| Compound | Symmetry | Case | Method | Remark | Result | experimental value |
|---|---|---|---|---|---|---|
| delta′-Ti2N | I41/amd | -3% biaxial strain in the (001) plane | optB88-vdW | - | density of states at the Fermi level 0.351 states/eV per atom | - |
| WMoN2 | Pmm2 | +4.5% biaxial strain parallel to (010) | PBEsol | - | density of states at the Fermi level 0.572 states/eV per atom; average Fermi velocity 4.827 10⁵ m/s | - |
| Ge3Sn3Si2 | Cm | - | revPBE | - | density of states at the Fermi level 0.034 states/eV per atom | - |
| Rb2MoPAs | Immm | - | PBEsol | - | density of states at the Fermi level 1.018 states/eV per atom | - |
| WTiCN | P-3m1 | -0.75% biaxial strain in the (0001) plane | WC | - | density of states at the Fermi level 0.707 states/eV per atom | - |
| NiAs-type CuSn | P63/mmc | - | PBEsol | - | density of states at the Fermi level 0.328 states/eV per atom; average Fermi velocity 11.40 10⁵ m/s | - |
| CoNiSi | F-43m | - | PW91 | - | density of states at the Fermi level 1.352 states/eV per atom; average Fermi velocity 2.009 10⁵ m/s; spin polarization near the Fermi level -55.87 %; highest spin magnetic moment among all atomic sites 0.904 μ_B | - |
| Fe2NiSn | Ama2 | - | PBEsol | - | density of states at the Fermi level 0.779 states/eV per atom; spin polarization near the Fermi level -27.90 %; highest spin magnetic moment among all atomic sites 2.491 μ_B | - |
| SiTi | Fm-3m | -1.5% biaxial strain parallel to (001) | PBE | - | density of states at the Fermi level 0.276 states/eV per atom; average Fermi velocity 3.143 10⁵ m/s; E(ε) − E(0) 8.013 meV/atom; direction-averaged in-plane stress σip (positive for tension) -4.720 GPa | - |
| WReO6 | - | atomically thin sheet | PBEsol | - | density of states at the Fermi level 0.261 states/eV per atom | - |
| CoFe | Cmm2 | +3% biaxial strain parallel to (010) | WC | - | density of states at the Fermi level 1.030 states/eV per atom; spin polarization near the Fermi level -62.80 %; highest spin magnetic moment among all atomic sites 2.595 μ_B | unstrained CoFe (Pm-3m): ordered moment = 2.8 μB (for Fe, ordered alloy, approximate, neutron diffraction and magnetization) |
| Rb2VPAs | Immm | - | r2SCAN | - | density of states at the Fermi level 0.408 states/eV per atom; spin polarization near the Fermi level 17.75 %; highest spin magnetic moment among all atomic sites 1.986 μ_B | - |
| PdPtGe2 | Pmc21 | - | r2SCAN | - | density of states at the Fermi level 0.272 states/eV per atom | - |
| Ni6AlSn2 | P-62m | - | r2SCAN | - | density of states at the Fermi level 0.581 states/eV per atom | - |
| Ni4Co4CN | P4/mmm | - | r2SCAN | - | density of states at the Fermi level 0.882 states/eV per atom; spin polarization near the Fermi level -74.64 %; highest spin magnetic moment among all atomic sites 2.082 μ_B | - |
| Ni6BGa2 | P-62m | at the lattice parameters of Ni6BSi2 | r2SCAN | - | density of states at the Fermi level 0.630 states/eV per atom | - |
| Na2In3Sn2Pb | Pmmm | - | PBEsol | - | density of states at the Fermi level 0.506 states/eV per atom | - |
| SnCuO2 | - | atomically thin sheet | WC | - | density of states at the Fermi level 0.222 states/eV per atom | - |
| PtNiGe | P63/mmc | at p = 10 GPa | PBEsol | - | density of states at the Fermi level 0.630 states/eV per atom | - |
| A15 Nb3Si | Pm-3n | - | PBEsol | doubtful | density of states at the Fermi level 1.357 states/eV per atom | - |
| ZrHfH4 | C2/m | - | PBEsol | - | density of states at the Fermi level 0.185 states/eV per atom | - |
| NbZrCN | P4/mmm | - | PBE | - | density of states at the Fermi level 0.347 states/eV per atom; average Fermi velocity 7.986 10⁵ m/s | - |
| SnPbGe2 | P-4m2 | -2% uniaxial strain along [001] | PBE | doubtful: the k-mesh, or the interpolation on it, may be too coarse | density of states at the Fermi level 0.106 states/eV per atom | - |
| WVO4 | Cmmm | - | LDA | - | density of states at the Fermi level 0.654 states/eV per atom; spin polarization near the Fermi level 11.80 %; highest spin magnetic moment among all atomic sites 1.054 μ_B | - |
| Ni2CuSn | Fm-3m | - | optB88-vdW | - | density of states at the Fermi level 0.570 states/eV per atom; average Fermi velocity 6.057 10⁵ m/s | - |
| TiTa | Cmmm | +1% equibiaxial strain in (010), other strain components zero | r2SCAN | - | density of states at the Fermi level 1.739 states/eV per atom; average Fermi velocity 3.511 10⁵ m/s; E(ε) − E(0) 3.485 meV/atom; direction-averaged in-plane stress σip (positive for tension) 3.173 GPa | - |
| LaCo2As2 | I4/mmm | at the lattice parameters of LaCo2P2 | LDA | - | density of states at the Fermi level 1.208 states/eV per atom; highest spin magnetic moment among all atomic sites 0.000 μ_B | - |
| Ta2MoGa | Fm-3m | - | PBEsol | - | density of states at the Fermi level 1.323 states/eV per atom; average Fermi velocity 2.803 10⁵ m/s | - |
| ZnCuO2 | P4/mmm | - | r2SCAN | - | density of states at the Fermi level 0.363 states/eV per atom; average Fermi velocity 4.677 10⁵ m/s | - |
| Mn3Pd3AsP2 | P-62m | on the lattice of Mn3Ni3AsP2 | PBE | - | density of states at the Fermi level 0.597 states/eV per atom; spin polarization near the Fermi level -55.49 %; highest spin magnetic moment among all atomic sites 2.421 μ_B | - |
| HfZr2CN2 | P3m1 | at p = 6 GPa | PBE | - | density of states at the Fermi level 0.308 states/eV per atom | - |
| Ta2NbSi6 | C222 | - | SCAN | - | density of states at the Fermi level 0.337 states/eV per atom | - |